Simulation summary

At the ωB97M-V//ωB97X-D3(BJ) level, the gas-phase dissociative ionization e⁻ + AsCl2(OiPr) → AsCl2⁺ + OiPr + 2 e⁻ (remark: not checked against measurements) shows a 0 K thermochemical limit for the reaction of 11.85 eV.
According to PBEsol on HSE06 geometries, a pair made of Hf substituting for Ge and the H interstitial in alpha-quartz GeO2 (charge 0, spin 1/2, about C1 symmetry, nucleus: Hf with 4 O at 1.91 to 2.02 Å, part of the defect, 3.07 Å from the atom with the most spin) (remark: this charge is never the stable one) has a N↑ − N↓ in the atom's Voronoi cell of 0.053 electrons.
At the DD-PBE0 on HSE06 geometries level, a pair made of Nb substituting for Hf and Sr substituting for Hf in monoclinic HfO2 (charge 0, spin 1/2, about C1 symmetry, nucleus: Sr with 7 O at 2.33 to 2.47 Å, part of the defect, 2.37 Å from the atom with the most spin) (remark: this charge is never the stable one; the sign means little, as η is near 1) shows a ⁸⁷Sr quadrupolar coupling constant CQ of 67.5 MHz.
According to CCSD(T) with a fixed core hole on r²SCAN+rVV10 geometries, a C atom (bonded to 2 H and 2 C; the lower in binding energy of 2 such) of gaseous butanethiol (BuSH) (isolated gas-phase molecule) has a C 1s chemical shift referenced to the carbon atom bonded to 4 H in the free CH4 molecule of -0.21 eV.
At the HSE06 on r²SCAN+rVV10 geometries level, Mg/Sn co-doped rocksalt GaN with 4.17% Mg and 4.17% Sn on the cation sites (zero pressure, one Ga44Mg2Sn2N48 SQS) (remark: the same calculation in r2SCAN+rVV10 missed its lab check) shows an E − Ewz of 873.5 meV per formula unit.
According to vdW-DF2, InMe3 adsorbed on TiN(111), with a full layer of F in the places of the next N (1.08 intact molecules per nm²) (remark: not checked against measurements; an idealized termination) has an E_ads (negative for stable adsorption) of -0.49 eV.
According to rev-vdW-DF2, the reaction N2H4* + O* → NH2NH* + OH* on Ru(10-15) precovered with 8.9 O per nm² (cell cross-section 1.35 nm^2) (remark: not checked against measurements; the layer rearranges into a higher form than its reference, and a lower one may exist; the search may have missed a lower arrangement of the layer) has a ΔEr (each adsorbed species calculated separately) of -0.03 eV.
At the hybrid DFT (HSE06) level, interstitial O near the Al2O3/Al0.25Ga0.75N(0001) interface (0.5 Å into the Al0.25Ga0.75N from interface 1, the Ga face, (0001), of Al0.25Ga0.75N against Al2O3, bonded to 1 Al + 3 Ga at charge +2, bonded to 1 Al + 2 Ga at charge -2) (remark: one site in one model; a metastable level; includes a wider rearrangement of the stack; the defect moves or rebonds away from this site; its depth differs with its charge; this method missed its lab check; includes rebonding) shows a trap energy ET − Ev in Al0.25Ga0.75N band-edge reference, vertical transition -1 → -2 of 4.45 eV, a Franck-Condon relaxation energy in charge state -2 after the vertical transition from -1 of 1.46 eV, a trap energy ET − Ev in Al0.25Ga0.75N band-edge reference, vertical transition -2 → -1 of 1.55 eV, a Franck-Condon relaxation energy in charge state -1 after the vertical transition from -2 of 1.45 eV and a configuration-coordinate difference ΔQ between the -1 and -2 charge states of 7.9 amu^½ Å.
According to r²SCAN+rVV10, the reaction N-H* + TiBr4 → N-TiBr3* + HBr (first ligand exchange) on β-Si3N4(0001) terminated with 6.0 NH2 and 6.0 NH groups per nm² (slab area 1.50 nm² per cell) has a highest occupied orbital energy E_HOMO of the unreacted slab (vacuum level at zero) of -4.24 eV, a lowest unoccupied energy level of the starting slab with respect to vacuum of -0.54 eV, an E_HOMO (slab, vs. vacuum, after reaction, any gas product removed) of -5.16 eV and an E_LUMO − E_vac of the slab after reaction, with any gaseous byproduct removed of -3.73 eV.
At the optB88-vdW on rev-vdW-DF2 geometries level, an ordered monolayer of the carboxylic acid C8H8O2 (R-COOH → RCOO* + H*, R = benzyl, H* on a surface anion) on pristine (10-10) surface of wurtzite ZnO (remark: not checked against measurements; a small difference, which magnifies errors) shows an incremental reaction energy per added molecule (2.39 → 2.98 nm⁻², negative if exothermic) of -2.2 eV and an incremental reaction energy per added molecule (2.98 → 3.98 nm⁻², negative if exothermic) of -2.2 eV.
At the DFT (r2SCAN) level, vacancy-mediated migration of Sc in Mo1 N1 (space group Pnma) (on the Mo site, paired with a V_Mo, axes b < c < a) (remark: a structure wasn't relaxed in its final electronic state) shows a net Bader charge of the Sc atom in the transition state of 1.76 e, a Sc magnetic moment at the saddle point of 0.02 Bohr magnetons, a relaxation volume at the saddle point of 1.0 Å³, a closest Sc-N contact in the saddle-point configuration of 2.15 Å and a closest Sc-Mo contact in the saddle-point configuration of 2.78 Å.
At the DD-r²SCAN level, a pair made of Zn substituting for Ga and Zn substituting for Ga in Ga1 N1 (lowest-energy configuration for each charge state) (remark: not checked against measurements) shows a charge-state transition level (0/-1) referenced to the VBM of 0.52 eV, a pressure coefficient of ε(0/-1) − EV of 3 meV/GPa and a pressure coefficient of the depth of the (0/-1) charge transition level below the conduction band edge of 34 meV/GPa.
According to DFT (PBEsol), Ru48W12N40 as a non-crystalline solid (generated by melt quenching) (remark: a learned potential made the glass) has an electronic DOS N(εF) per atom of 0.61 states/(eV atom).
At the PBEsol on r²SCAN geometries level, Re substituting for Al in Al1 N1 Ti2 (space group P63/mmc) (remark: not checked against measurements) shows a defect formation energy of dissolved Re, chemical potentials fixed by bulk Re and bulk Al of 1.25 eV.
According to r²SCAN with semicore states, an In atom (bonded to 6 O at 2.09 to 2.56 Å) in amorphous In-Ga-Zn-O (In:Ga:Zn = 10:1:1) (quenched structure 7, no defects) (remark: such values missed their lab check, which had only other elements; a learned potential made the glass) has a ¹¹⁵In NMR quadrupolar coupling parameter C_Q of 185 MHz.
At the r²SCAN+rVV10 level, the reaction H2(g) + Cl* → H* + HCl(g) (exchange with a surface group; the molecule's H atom bonds to the surface group's Cl atom, and the rest of the molecule stays on the surface) at a surface Al atom on AlN(11-20) slab, otherwise clean (H on an adjacent N atom, 1.07 nm² surface cell) (remark: not checked against measurements) shows an adsorption energy prior to reaction (negative values indicate binding) of -0.33 eV and a ΔE from infinitely separated reactants to infinitely separated products of 1.91 eV.
According to LAK on r²SCAN geometries, an O atom (bonded to 2 Ga and 1 Zn at 1.85 to 2.11 Å) in amorphous In-Ga-Zn-O (In:Ga:Zn = 2:3:1) (quenched structure 3, no defects) (remark: such values missed their lab check; a learned potential made the glass) has a ¹⁷O quadrupolar coupling constant C_Q of 4.88 MHz.
According to rev-vdW-DF2, the AlH3Cl + NiCl → AlH2Cl + NiHCl reaction with all species adsorbed on Al-terminated NiAl(100) (remark: this method puts whole depositions too far uphill) has a ΔEr (each adsorbed species calculated separately) of -0.18 eV.
According to rev-vdW-DF2//r²SCAN+rVV10, the etch step I(g) → I (on its neighbour Ge), with the surface's Ge-Ge (the named bond) parted, and Ge-H formed (the first reaction of I• near the Ge-Ge dimer bond of (*Ge)2(*GeH)GeI) on (2×1)-reconstructed Ge(100) carrying one H on every dimer atom (1.28 nm^2 surface supercell) (remark: r2SCAN+rVV10 missed its lab check on barriers; a barrierless path may exist; another bond may react more easily; semilocal DFT tends to lower or remove radicals' barriers) has an intrinsic activation energy (relative to the adsorbed reactant) of 0.21 eV.
At the r²SCAN+rVV10 level, (La, P):Hf0.5Zr0.5O2, antipolar orthorhombic Pbca, La/(all cations) = 6.25%, P/(all cations) = 6.25% (zero pressure, one Hf14Zr14La2P2O64 SQS) (remark: not checked against measurements) shows a shortest lattice parameter of the pseudocubic cell of 5.115 Å, an intermediate-length cell edge in the pseudocubic setting of 5.115 Å and a maximum pseudocubic lattice parameter of 5.252 Å.
According to HSE06-D3(BJ)//r²SCAN+rVV10, the etch step (*Si)2(*SiBr)SiBr + Br(g) → (*Si)2SiBr2 + *SiBr• (Br• breaking the Si-Si dimer bond) on (2×1)-reconstructed Si(100) carrying one Br on every dimer atom (1.18 nm^2 surface supercell) (remark: not checked against measurements; the product isn't quite the equation's; without the halogen atom's spin-orbit coupling) has a reaction energy ΔE = E(product) − E(separated reactants), most favorable site found of -0.43 eV.
According to B2GP-PLYP-D3(BJ)//ωB97X-D3(BJ), the gas-phase ion-pair formation e⁻ + LaEt3 → LaEt2⁺ + C2H5⁻ + e⁻ (remark: not checked against measurements) has a 0 K thermochemical limit for the reaction of 7.67 eV.
At the r²SCAN with semicore states level, a Zn atom (bonded to 4 O at 1.95 to 1.96 Å) in amorphous In-Ga-Zn-O (In:Ga:Zn = 1:1:4) (quenched structure 5, no defects) (remark: such values missed their lab check; a learned potential made the glass) shows a C_Q (e²qQ/h) of ⁶⁷Zn of -13.4 MHz.
According to HSE06 on r²SCAN geometries, a Zn atom (neighbours O at 1.90, 1.95, 1.97 and 2.16 Å; nearest metal Ga at 2.71 Å; 4.21 Å from the defect) at an O vacancy holding one H (charge 0; as H on metal; the missing O was bonded to 3 Ga and 1 Zn; nearest metals Ga at 1.7 Å, Ga at 1.9 Å, Ga at 2.5 Å, Zn at 2.7 Å and Ga at 3.6 Å) in amorphous In-Ga-Zn-O (In:Ga:Zn = 1:4:1) (remark: not checked against measurements; a learned potential made the glass; it may ionize in a larger cell; the isotropic part lacks core polarization; this form is never the stable one in HSE06) has a Fermi contact term a_iso for ⁶⁷Zn of 13.6 MHz, a smallest-magnitude principal value of the ⁶⁷Zn hyperfine tensor of 10.2 MHz, an intermediate-magnitude ⁶⁷Zn A-tensor principal component of 11.8 MHz and a zinc-67 principal hyperfine parameter A of largest magnitude of 18.9 MHz.